First-principles data

r2SCAN with the gap of HSE06, with independent particles run on rhombohedral CdGeS₂ (space group R3̄m) finished: max. principal optical refractive index extrapolated to zero photon energy = 3.76, effective single-oscillator energy = 3.5 eV
r2SCAN with the gap of HSE06, with independent particles run on orthorhombic BeIn₂S₄ (space group Pnma) finished: max. principal optical refractive index extrapolated to zero photon energy = 2.57, effective single-oscillator energy = 5.6 eV
r2SCAN with the gap of HSE06, with independent particles run on monoclinic Ca₃Lu₂Ta₂Mo₃O₂₀ (space group C2/c) finished: max. principal optical refractive index extrapolated to zero photon energy = 2.07, effective single-oscillator energy = 9.2 eV
r2SCAN with the gap of HSE06, with independent particles run on β-BaB₄O₇ finished: max. principal optical refractive index extrapolated to zero photon energy = 1.74, effective single-oscillator energy = 15.1 eV
r2SCAN with the gap of HSE06, with independent particles run on orthorhombic Y₃AlS₆ (space group Cmc2₁) finished: max. principal optical refractive index extrapolated to zero photon energy = 2.42, effective single-oscillator energy = 6.5 eV
r2SCAN+rVV10 with the gap of HSE06, with independent particles run on orthorhombic Ga₃Al₆Sb₅As₄ (space group Imm2) finished: max. principal optical refractive index extrapolated to zero photon energy = 3.21, effective single-oscillator energy = 4.1 eV
r2SCAN with the gap of HSE06, with independent particles run on monoclinic Zn₂Be₃Si₅N₁₀ (space group Pc) finished: max. principal optical refractive index extrapolated to zero photon energy = 2.06, effective single-oscillator energy = 10.9 eV
r2SCAN with the gap of G0W0@r2SCAN, with independent particles run on rhombohedral LaB₃O₆ (space group R3), gap: G0W0 finished: max. principal optical refractive index extrapolated to zero photon energy = 1.75, effective single-oscillator energy = 16.0 eV
r2SCAN+rVV10 with the gap of HSE06, with independent particles run on K2Cu2TiS4 (space group P42/mcm), gap: HSE06 finished: max. principal optical refractive index extrapolated to zero photon energy = 2.38, effective single-oscillator energy = 5.4 eV
r2SCAN with the gap of HSE06, with independent particles run on cubic BeB₂ (space group F4̄3m), gap: HSE06 finished: max. principal optical refractive index extrapolated to zero photon energy = 3.52, effective single-oscillator energy = 3.9 eV
r2SCAN with the gap of HSE06, with independent particles run on trigonal SnGe₂O₆ (space group P3̄1m) finished: max. principal optical refractive index extrapolated to zero photon energy = 1.95, effective single-oscillator energy = 10.4 eV
r2SCAN with the gap of HSE06, with independent particles run on orthorhombic Ga₄SnO₇ (space group Pmn2₁) finished: max. principal optical refractive index extrapolated to zero photon energy = 1.86, effective single-oscillator energy = 8.0 eV
r2SCAN with the gap of HSE06, with independent particles run on trigonal AgGaP₂Se₆ (space group P3̄1c) finished: max. principal optical refractive index extrapolated to zero photon energy = 3.13, effective single-oscillator energy = 4.3 eV
r2SCAN with the gap of HSE06, with independent particles run on Ca2BAsN4 (space group I-4) finished: max. principal optical refractive index extrapolated to zero photon energy = 2.28, effective single-oscillator energy = 8.5 eV
r2SCAN with the gap of HSE06, with independent particles run on orthorhombic Hf₄TiSn₃O₁₆ (space group Immm) finished: max. principal optical refractive index extrapolated to zero photon energy = 2.10, effective single-oscillator energy = 9.3 eV
r2SCAN+rVV10 with the gap of HSE06, with independent particles run on tetragonal InAl₄As₅ (space group I4̄) finished: max. principal optical refractive index extrapolated to zero photon energy = 2.94, effective single-oscillator energy = 4.8 eV
r2SCAN with the gap of HSE06, with independent particles run on powellite (CaMoO₄) finished: max. principal optical refractive index extrapolated to zero photon energy = 2.04, effective single-oscillator energy = 8.8 eV
r2SCAN+rVV10 with the gap of HSE06, with independent particles run on ZrS3 (space group P21/m) finished: max. principal optical refractive index extrapolated to zero photon energy = 2.80, effective single-oscillator energy = 4.9 eV
r2SCAN with the gap of HSE06, with independent particles run on ThSiO4 (space group I41/amd) finished: max. principal optical refractive index extrapolated to zero photon energy = 1.84, effective single-oscillator energy = 12.0 eV
r2SCAN with the gap of HSE06, with independent particles run on tetragonal Ca₃Al₂TiSn₂O₁₂ (space group I4₁/acd) finished: max. principal optical refractive index extrapolated to zero photon energy = 1.84, effective single-oscillator energy = 10.6 eV
r2SCAN with the gap of HSE06, with independent particles run on SnSeS (space group R3m) finished: max. principal optical refractive index extrapolated to zero photon energy = 2.83, effective single-oscillator energy = 5.1 eV
r2SCAN+rVV10 with the gap of HSE06, with independent particles run on C (space group Fd-3m) finished: max. principal optical refractive index extrapolated to zero photon energy = 2.30, effective single-oscillator energy = 12.4 eV
r2SCAN with the gap of HSE06, with independent particles run on tetragonal La₂MoO₆ (space group I4₁/acd) finished: max. principal optical refractive index extrapolated to zero photon energy = 2.11, effective single-oscillator energy = 8.5 eV
r2SCAN with the gap of HSE06, with independent particles run on Mg3TeO6 (space group Ia-3) finished: max. principal optical refractive index extrapolated to zero photon energy = 1.77, effective single-oscillator energy = 10.7 eV
r2SCAN with the gap of HSE06, with independent particles run on Be2Si3CN4 (space group I-4m2) finished: max. principal optical refractive index extrapolated to zero photon energy = 2.13, effective single-oscillator energy = 10.6 eV
r2SCAN with the gap of G0W0@r2SCAN, with independent particles run on cubic Lu₂O₃ (space group Ia3̄), gap: G0W0 finished: max. principal optical refractive index extrapolated to zero photon energy = 1.90, effective single-oscillator energy = 11.6 eV
r2SCAN+rVV10 with the gap of HSE06, with independent particles run on triclinic SiB₆As (space group P1̄) finished: max. principal optical refractive index extrapolated to zero photon energy = 2.82, effective single-oscillator energy = 6.4 eV
r2SCAN with the gap of HSE06, with independent particles run on rhombohedral B₂₂P₃S₄ (space group R3̄m) finished: max. principal optical refractive index extrapolated to zero photon energy = 2.56, effective single-oscillator energy = 7.9 eV
r2SCAN with the gap of HSE06, with independent particles run on tetragonal TiGe₂O₆ (space group P4₂/mnm) finished: max. principal optical refractive index extrapolated to zero photon energy = 2.20, effective single-oscillator energy = 8.4 eV